{"compound": "F-43m ZnS(110) deposited on F-43m BeSe(110)", "method": "r²SCAN+rVV10", "interface separation energy [J m-2]": 1.49, "minimum distance across the interface d_min [Å]": 2.08, "potential step due to the interface dipole [eV]": -0.154}
{"compound": "Fd-3m LuRh2(110) deposited on Im-3m W(110)", "method": "r²SCAN+rVV10", "interface separation energy [J m-2]": 4.63, "minimum distance across the interface d_min [Å]": 2.39, "work function of LuRh2 minus that of W [eV]": -0.615}
{"compound": "Pmmn RuB2(100) deposited on R-3c Al2O3(0001)", "method": "r²SCAN+rVV10", "remark": "this method failed a lab check: work of separation", "interface separation energy [J m-2]": 1.19}
{"compound": "Pm-3m Ti3AlC(100) deposited on Im-3m W(100)", "method": "r²SCAN+rVV10", "interface separation energy [J m-2]": 5.02, "minimum distance across the interface d_min [Å]": 2.10, "work function of Ti3AlC minus that of W [eV]": -0.0203}
{"compound": "Fm-3m HfB12(100) deposited on Cmc2_1 WP2(010)", "method": "r²SCAN+rVV10", "interface separation energy [J m-2]": 1.96, "minimum distance across the interface d_min [Å]": 1.88, "work function of HfB12 minus that of WP2 [eV]": -0.418}
{"compound": "C2/c Nb2O5(001) deposited on P-1 Te3SeO8(001)", "method": "r²SCAN+rVV10", "interface separation energy [J m-2]": 0.648, "minimum distance across the interface d_min [Å]": 2.22, "potential step due to the interface dipole [eV]": 1.53}
{"compound": "P6/mmm YGa2(0001) deposited on Fm-3m Cu(111)", "method": "r²SCAN+rVV10", "interface separation energy [J m-2]": 2.57, "minimum distance across the interface d_min [Å]": 2.55, "work function of YGa2 minus that of Cu [eV]": -0.950}
{"compound": "Fm-3m Al(111) deposited on P-3m1 CaCd2P2(0001)", "method": "r²SCAN+rVV10", "remark": "this method failed a lab check: work of separation", "interface separation energy [J m-2]": 0.957}
{"compound": "P-3m1 PtSe2(0001) deposited on F-43m CdTe(110)", "method": "r²SCAN+rVV10", "remark": "this method failed a lab check: work of separation", "interface separation energy [J m-2]": 0.222}
{"compound": "P6_3/mmc Mg(0001) deposited on R-3m Sb2Te3(0001)", "method": "r²SCAN+rVV10", "remark": "this method failed a lab check: work of separation", "interface separation energy [J m-2]": 0.546}
{"compound": "Fm-3m Al(111) deposited on Fm-3m VH2(111)", "method": "r²SCAN+rVV10", "interface separation energy [J m-2]": 1.84, "minimum distance across the interface d_min [Å]": 1.86, "work function of Al minus that of VH2 [eV]": -0.391}
{"compound": "Im-3m Ir3Ge7(100) on Fm-3m TaN(100)", "method": "r²SCAN+rVV10", "interface separation energy [J m-2]": 2.21, "minimum distance across the interface d_min [Å]": 2.36, "work function of Ir3Ge7 minus that of TaN [eV]": 1.86}
{"compound": "Fm-3m LaSe(100) on Pm-3m ScAl3(100)", "method": "r²SCAN+rVV10", "interface separation energy [J m-2]": 1.32, "minimum distance across the interface d_min [Å]": 3.13, "work function of LaSe minus that of ScAl3 [eV]": -2.15}
{"compound": "Pm-3m SrTiO3(110) on Cmc21 Sr2Nb2O7(010)", "method": "r²SCAN+rVV10", "interface separation energy [J m-2]": 1.10, "minimum distance across the interface d_min [Å]": 2.39, "potential step due to the interface dipole [eV]": 0.100}
{"compound": "Im-3m Mo(110) deposited on Pa-3 SrN2O6(110)", "method": "r²SCAN+rVV10", "remark": "this method failed a lab check: work of separation", "interface separation energy [J m-2]": 3.21}
{"compound": "F-43m SiC(100) deposited on Pnma Sr3GeO(010)", "method": "r²SCAN+rVV10", "interface separation energy [J m-2]": 2.33, "minimum distance across the interface d_min [Å]": 1.60, "potential step due to the interface dipole [eV]": 3.40}
{"compound": "R-3c Al2O3(0001) on P-3m1 BaMg2Bi2(0001)", "method": "r²SCAN+rVV10", "interface separation energy [J m-2]": 1.94, "minimum distance across the interface d_min [Å]": 2.25, "potential step due to the interface dipole [eV]": -0.599}
{"compound": "R-3m NaLuS2(0001) deposited on F-43m BAs(111)B", "method": "r²SCAN+rVV10", "interface separation energy [J m-2]": 0.354, "minimum distance across the interface d_min [Å]": 2.83}
{"compound": "I4_1md NbAs(103) deposited on P6_3/mmc Ru(0001)", "method": "r²SCAN+rVV10", "interface separation energy [J m-2]": 3.76, "minimum distance across the interface d_min [Å]": 2.40, "work function of NbAs minus that of Ru [eV]": -0.217}
{"compound": "R-3m Sr3V2O8(01-12) deposited on Cmc2_1 Y3GaO6(110)", "method": "r²SCAN+rVV10", "interface separation energy [J m-2]": 1.51, "minimum distance across the interface d_min [Å]": 2.17, "potential step due to the interface dipole [eV]": -0.0677}
{"compound": "Pm-3m SrTiO3(100) deposited on C222_1 Y3TaO7(010)", "method": "r²SCAN+rVV10", "interface separation energy [J m-2]": 1.65, "minimum distance across the interface d_min [Å]": 1.78, "potential step due to the interface dipole [eV]": 0.265}
{"compound": "Imma BaPbO3(001) on P-4m2 InGaAs2(100) [zincblende (110)]", "method": "r²SCAN+rVV10", "interface separation energy [J m-2]": 1.92, "minimum distance across the interface d_min [Å]": 1.82, "potential step due to the interface dipole [eV]": 0.665}
{"compound": "Fd-3m MgCu2(111) on P-421m BaSe3(100)", "method": "r²SCAN+rVV10", "remark": "this method failed a lab check: work of separation", "interface separation energy [J m-2]": 2.24}
{"compound": "P4/nmm SrHBr(001) deposited on Pm-3m BaSnO3(100)", "method": "r²SCAN+rVV10", "interface separation energy [J m-2]": 0.491, "minimum distance across the interface d_min [Å]": 2.91, "potential step due to the interface dipole [eV]": -0.956}
{"compound": "I4/mmm KAgO(110) on I41/amd TiO2(101)", "method": "r²SCAN+rVV10", "interface separation energy [J m-2]": 1.02, "minimum distance across the interface d_min [Å]": 2.05, "potential step due to the interface dipole [eV]": -4.16}
{"compound": "Pm-3m TmAu(100) deposited on P4/nmm ZrSiS(001)", "method": "r²SCAN+rVV10", "interface separation energy [J m-2]": 2.24, "minimum distance across the interface d_min [Å]": 2.72, "work function of TmAu minus that of ZrSiS [eV]": -1.25}
{"compound": "NiAl(110)/Ti-terminated Ti3AlC2(0001)", "method": "r²SCAN+rVV10", "work of interfacial separation per unit area [J m-2]": 4.10, "metal–substrate work of adhesion W_a (not exceeding 2σ_metal) [J m-2]": 4.00, "equilibrium wetting angle θ_eq [deg]": 0, "vertical distance across the interface [Å]": 2.31}
{"compound": "I4/mcm W5Si3(100) deposited on Im-3m W(100)", "method": "r²SCAN+rVV10", "interface separation energy [J m-2]": 3.69, "minimum distance across the interface d_min [Å]": 2.39, "work function of W5Si3 minus that of W [eV]": 0.0867}
{"compound": "Cmc2_1 Ca3Ti2O7(100) deposited on I-42m Ag2ZnSnS4(001)", "method": "r²SCAN+rVV10", "interface separation energy [J m-2]": 0.822, "minimum distance across the interface d_min [Å]": 2.15, "potential step due to the interface dipole [eV]": -1.36}
{"compound": "I-4 Ni3P(110) deposited on Pnnm CuSe2(101)", "method": "r²SCAN+rVV10", "interface separation energy [J m-2]": 1.52, "minimum distance across the interface d_min [Å]": 2.29, "work function of Ni3P minus that of CuSe2 [eV]": -0.366}
{"compound": "P-3m1 Co2AlSi2(01-11) on Fm-3m Na2S(110), fit 4", "method": "r²SCAN+rVV10", "remark": "this method failed a lab check: work of separation", "interface separation energy [J m-2]": 0.757}
{"compound": "F-43m GaN(110) deposited on C2/m BaBiO3(111)", "method": "r²SCAN+rVV10", "interface separation energy [J m-2]": 1.56, "minimum distance across the interface d_min [Å]": 1.89, "potential step due to the interface dipole [eV]": 1.34}